Calculated properties

We ran ωB97X-D3(BJ) on gaseous GaH2(OtBu) (name: (tert-butoxo)dihydridogallium) and found that its net Hirshfeld charge on the Ga atom is 0.47 e, its Hirshfeld charge q per single-atom H ligand on the central Ga is -0.12 e and its Hirshfeld charge on the tert-butoxide ligand is -0.23 e. When vacancy-mediated tantalum diffusion on the titanium sublattice in C54 Si2Ti in Fddd (path: the lowest for long-range travel) is calculated with PBEsol (remark: a rival form or path lies close; not checked against measurements), the migration energy Em at ΔV/V0 = -1.5% (hydrostatic) is 5.077 eV, the migration energy Em at ΔV/V0 = +1.5% (hydrostatic) is 4.819 eV, the hopping barrier for (001) biaxial strain of -2% is 5.140 eV, the hopping barrier for (001) biaxial strain of +2% is 4.639 eV, the Em under [100] uniaxial stress at -1% strain is 4.970 eV and the Em under [100] uniaxial stress at +1% strain is 4.909 eV.